Computed values

r2SCAN+rVV10 run on Pca2_1 HfO2 (001) slab in vacuum (6 cation layers), polar axis c, with 2 × (O added as a peroxide) on each face per 26 Å² cell, faces named by its polarization as cut (remark: not checked against measurements; the film left that phase as it relaxed, and what it became depends on the search) finished: change from the bulk in the spacing between cation layers 1 and 2 (counted from the polarization's positive face) = 4.2 %, change from the bulk in the spacing between cation layers 2 and 3 (counted from the polarization's positive face) = 4.1 %, change from the bulk in the spacing between cation layers 3 and 4 (counted from the polarization's positive face) = 3.9 %, change from the bulk in the spacing between cation layers 4 and 5 (counted from the polarization's positive face) = 4.1 %, change from the bulk in the spacing between cation layers 5 and 6 (counted from the polarization's positive face) = 4.2 %
rev-vdW-DF2 run on MoOI4_ads → MoI4_ads + O_ads on silicon-terminated Mo3Si(110) finished: Mo-O distance in the transition state (breaking bond) = 2.60 Å, magnitude of the transition state's imaginary frequency (rigid slab) = 22 cm-1, net Bader charge on the adsorbate in the transition state = -1.82 e, zero-point correction to the forward barrier = -0.02 eV
r2SCAN+rVV10 run on wurtzite AlN with Mg on 16.7% of the cation sites and Zr on 16.7% of the cation sites, (0001) film at +3% biaxial strain, one quasi-random Al32Mg8Zr8N48 cell (remark: not checked against measurements) finished: longitudinal sound speed along c at open circuit = 8.23 km/s
HSE06 on r2SCAN geometries run on low-density non-crystalline InGaZnO4 (mass density 5.53 g/cm³), O atom (bonded to 2 In, 1 Ga and 1 Zn; to 3 In without the defect; 3.66 Å from the defect) at interstitial H (charge -1; as a hydroxyl; nearest metals Ga at 2.3 Å, Zn at 2.6 Å, In at 2.8 Å, In at 2.8 Å and Zn at 2.9 Å) (remark: such values missed their lab check; a learned potential made the glass; it may ionize in a larger cell; metals trap two of the electrons, and in HSE06 such forms are almost never as stable as charge +1; includes a lasting rearrangement of the glass; the sign means little, as η is near 1) finished: quadrupole coupling C_Q of ¹⁷O = -1.97 MHz
optB88-vdW//rev-vdW-DF2 run on the reaction SiH2Cl* → SiH2* + Cl* on Si-terminated HfSi(210) (axes b < c < a) (remark: not checked against measurements) finished: reaction energy (each species adsorbed separately) = -0.44 eV
ωB97M-V without VV10//ωB97X-D3(BJ) run on gaseous GeMe(OH), name: hydroxo(methyl)germanium (remark: not checked against measurements) finished: mean static electronic polarizability = 7.84 Å³
HSE06-D3(BJ)//r2SCAN+rVV10 with a ωB97M-V cluster correction run on H-covered Si(001)-2×1, reaction H* + H* → H2(g) (recombinative desorption) at the two atoms of one dimer (Si-H and Sn-H), 2.36 nm² cell (remark: not checked against measurements; the surface rearranged as it relaxed) finished: reaction energy (to the separated products) = 1.62 eV, reaction energy (to the adsorbed products, before desorption) = 1.52 eV, desorption energy of the gaseous product = 0.10 eV
r2SCAN+rVV10 run on MoCl5 on fully dehydroxylated α-quartz SiO2(0001), closed by siloxane bridges, intact molecule, surface coverage 0.70 nm^-2 finished: net Bader charge on the adsorbate = 0.01 e, vacuum level shift on adsorption = -0.34 eV, magnitude of the adsorbate's Hirshfeld spin moment = 0.99 μB
r2SCAN + T-matrix and Boltzmann transport run on wurtzite AlN (P63mc), Sn on Al's site, charge -1, no free-carrier scattering, 1e20 defects/cm³, 300 K, relaxation-time approximation (remark: this method missed its lab check on dopants that give free carriers; the defect's scattering is probably a little low) finished: phonon frequency (below which 50% of the heat is carried) = 6.5 THz, phonon mean free path (below which 50% of the heat is carried) = 47 nm
optB88-vdW//rev-vdW-DF2 run on SiI3 adsorbate on the Co/Si-terminated CoSi(100) facet (remark: the same calculation in rev-vdW-DF2 missed its lab check; some starts fell apart, so it may be short-lived) finished: formation energy (against HI(g), SiH4(g) and H2(g)) = -4.70 eV
PBEsol on HSE06 geometries run on zincblende Si0.5Ge0.5 (F-43m, cubic), vacancy–fluorine complex (V_Ge–F_i), an ordered alloy, charge -2, spin 1/2, about Cs symmetry, nucleus: Ge with 3 Si at 2.39 to 2.45 Å, with the most spin, mean of 2 alike finished: net spin on the atom (in its Voronoi cell) = 0.151 electrons
HSE06 hybrid DFT run on beta-gallium(III) oxide, oxygen monovacancy (V_O), charge +1, spin 1/2, on the O site with 3 Ga at a mean 1.91 Å, about Cs symmetry, nucleus: Ga with 5 O at 1.90 to 2.03 Å, 3.49 Å from the atom with the most spin, mean of 2 alike (remark: this charge is never the stable one; the isotropic part lacks core polarization) finished: principal ⁶⁹Ga hyperfine value (smallest in size) = 81.7 MHz, principal ⁶⁹Ga hyperfine value (middle in size) = 82.0 MHz, principal ⁶⁹Ga hyperfine value (largest in size) = 104 MHz
r2SCAN+rVV10 run on O-deficient monoclinic HfO2 (P21/c) with 1.56% of O sites vacant and uncompensated, constrained to polar-phase (001) (ε_biaxial = -2%), own most stable orientation, Hf32O63 per cell (remark: not checked against measurements) finished: shortest edge of the pseudocubic cell = 4.916 Å, middle edge of the pseudocubic cell = 5.125 Å, longest edge of the pseudocubic cell = 5.320 Å
harmonic transition-state theory on RPBE//rev-vdW-DF2 run on the reaction NO* → N* + O* on Ru(10-15) finished: log10 of the forward rate constant in s⁻¹ (200 °C) = 12.6, log10 of the forward rate constant in s⁻¹ (300 °C) = 12.7, log10 of the forward rate constant in s⁻¹ (400 °C) = 12.7, log10 of the backward rate constant in s⁻¹ (300 °C, per site at unit coverages) = -6.8
r2SCAN meta-GGA run on an O vacancy holding one H in amorphous In-Ga-Zn oxide (In:Ga:Zn = 2:1:1), charge +1, with H bonded to In at 1.83 Å, In at 2.18 Å, In at 2.44 Å, and 2.65 Å from the nearest O (remark: a learned potential made the glass; this method's wavenumbers just missed their lab check) finished: highest harmonic wavenumber of H = 1430 cm-1, Bader charge of H = -0.43 e
HISS run on a Si dangling bond (backed by two Si and one O) near the interface of SiO2 on Si0.75Ge0.25(001) strained to Si, 0.7 Å into the Si0.75Ge0.25 from interface 2, total charge +1, reaction: Si-H + H in a bond of the channel → bare Si + H2 (remark: one path at one site in one model; the H2 is bound to the site; the same calculation in HSE06 missed its lab check) finished: energy of the initial state relative to the neutral dangling bond alone, H2 in the gas and a hole at the valence edge of Si0.75Ge0.25 = -0.46 eV, energy of the transition state relative to the neutral dangling bond alone, H2 in the gas and a hole at the valence edge of Si0.75Ge0.25 = 0.90 eV, energy of the final state relative to the neutral dangling bond alone, H2 in the gas and a hole at the valence edge of Si0.75Ge0.25 = -0.01 eV